Calculated properties

compound & space group & theory & remark & calculated band gap [eV] \\
\hline
BaZrSi₂O₇ & P2₁/c & r2SCAN meta-GGA & - & 5.47 \\
BaEr₂ZnO₅ & Pnma & HSE06 hybrid DFT & 4f levels left out & 4.70 \\